[r2SCAN meta-GGA] kesterite Cu2ZnGeS4 (space group I-4), (100) surface: E_surf = 0.8 J m⁻²